Compound, Method, Distance to the nearest Zn atom (at its lowest site) [Å], Height above the clean surface's outermost atom (at its lowest site) [Å], Bader charge (at its lowest site) [e], Magnitude of its Hirshfeld spin moment (at its lowest site) [μB], Energy in the hcp hollow less that in the fcc hollow [eV]
a single O adatom on Zn(0001), r²SCAN+rVV10, 1.88, 1.15, -1.21, 0.00, -0.223